Simulation summary

With r²SCAN+rVV10 on rescaled r²SCAN geometries, we obtain for hydrogen trapped by the zirconium vacancy in ZrC (space group #225) (remark: not checked against measurements; the lone vacancy reconstructs, with host C displaced off the lattice sites) a log10 of the vacancies per host atom needed to trap half of the H (100 °C) of -25.7, a log10 of the vacancies per host atom needed to trap half of the H (400 °C) of -14.3 and a log10 of the vacancies per host atom needed to trap half of the H (800 °C) of -9.1.

Calculations on hydrogen trapped by the carbon vacancy in MoC (space group #187) with PBEsol on rescaled r²SCAN geometries (remark: not checked against measurements) yield a log10 of the vacancies per host atom needed to trap half of the H (100 °C) of -10.6, a log10 of the vacancies per host atom needed to trap half of the H (400 °C) of -6.1 and a log10 of the vacancies per host atom needed to trap half of the H (800 °C) of -4.1.

Calculations on H trapped at a vacancy of W in W2C (space group P-31m) with r2SCAN (remark: not checked against measurements) yield a log10 of the vacancies per host atom needed to trap half of the H (100 °C) of -9.0, a log10 of the vacancies per host atom needed to trap half of the H (400 °C) of -4.9 and a log10 of the vacancies per host atom needed to trap half of the H (800 °C) of -3.0.

Calculations on one H atom captured by the V monovacancy in V2AlC (space group #194) with RPBE on rescaled r²SCAN geometries (remark: not checked against measurements) yield a log10 of the vacancies per host atom needed to trap half of the H (100 °C) of -9.3, a log10 of the vacancies per host atom needed to trap half of the H (400 °C) of -5.4 and a log10 of the vacancies per host atom needed to trap half of the H (800 °C) of -3.6.

With r2SCAN, we obtain for H trapped at a vacancy of O in IrO2 (space group P42/mnm) (remark: not checked against measurements) a log10 of the vacancies per host atom needed to trap half of the H (100 °C) of -13.2, a log10 of the vacancies per host atom needed to trap half of the H (400 °C) of -7.4 and a log10 of the vacancies per host atom needed to trap half of the H (800 °C) of -4.7.

With r²SCAN+rVV10 on rescaled r²SCAN geometries, we obtain for H trapped at a vacancy of Si in TiSi2 (space group Cmcm) (the lowest of the inequivalent Si sites) (remark: not checked against measurements) a log10 of the vacancies per host atom needed to trap half of the H (100 °C) of -15.3, a log10 of the vacancies per host atom needed to trap half of the H (400 °C) of -8.7 and a log10 of the vacancies per host atom needed to trap half of the H (800 °C) of -5.6.

With r2SCAN, we obtain for hydrogen trapped by the nickel vacancy in Ni2Si (space group #62) (the lowest of the inequivalent Ni sites) (remark: not checked against measurements; includes the vacancy's move to another kind of site) a log10 of the vacancies per host atom needed to trap half of the H (100 °C) of -5.4, a log10 of the vacancies per host atom needed to trap half of the H (400 °C) of -3.3 and a log10 of the vacancies per host atom needed to trap half of the H (800 °C) of -2.2.

With r2SCAN, we obtain for hydrogen trapped by the titanium vacancy in TiB2 (space group #191) (remark: not checked against measurements) a log10 of the vacancies per host atom needed to trap half of the H (100 °C) of -17.4, a log10 of the vacancies per host atom needed to trap half of the H (400 °C) of -10.1 and a log10 of the vacancies per host atom needed to trap half of the H (800 °C) of -6.8.